W2Fe3Ge in P63/mmc was studied in r2SCAN+rVV10, where its maximum on-site magnetic moment equals 2.51 Bohr magnetons, its magnetization equals 1.13 T, its magnitude of the spin polarisation of the Fermi-level density of states equals 15 % and its energy advantage of parallel spin alignment over the best alternative arrangement equals 25 meV per magnetic atom.

EuPtTiTe5 in P21/m was studied in r2SCAN (remark: the magnetic order is undecided), where its magnetic moment per atom equals 0.86 μB per atom.